PBEsol predicts that vacancy-compensated N-doped ZrO₂ (monoclinic, P21/c) with 3.12% N on anion sites and 1.56% vacancies on O sites (in its most stable orientation for a coherent match to the (111) plane of the polar polymorph under +2% biaxial strain, Zr₃₂O₆₁N₂ supercell) (remark: not checked against measurements) has a calculated energy band gap (counting any defect levels) of 3.26 eV.
r²SCAN+rVV10 predicts that one Nb atom on suspended single-layer 1H-WSe₂ containing one W vacancy (adsorbed from above, 80-atom sheet supercell) has a highest occupied molecular orbital (HOMO) energy with respect to the vacuum on the atom's side of the sheet of -4.71 eV and a LUMO energy relative to the vacuum level on the atom's side of -4.40 eV.
r²SCAN+rVV10 predicts that the (112̄0) 180° domain wall in wurtzite BN (a-plane (armchair) inversion domain boundary, +4% basal-plane biaxial strain) (remark: not checked against measurements; small changes of the gap are unreliable) has a calculated energy band gap (of a single domain, on the supercell's k-mesh) of 5.88 eV, a calculated energy band gap (with the walls, on the supercell's k-mesh) of 5.84 eV, a valence band maximum referenced to the monodomain VBM of -0.02 eV and a ΔE_c relative to a single domain of -0.07 eV.
RPBE on rescaled PBEsol geometries predicts that the surface step with line direction [11̄0] on the (110) plane of cubic W (wolfram) (Im3̄m) (no reconstruction, monolayer-high, from the (9 9 2̄) vicinal surface with 14.2 Å wide terraces) (remark: the same calculation in r2SCAN+rVV10 missed its lab check) has an E_step per period along the step of 932 meV and a ledge energy per unit length of 206.0 meV/Å.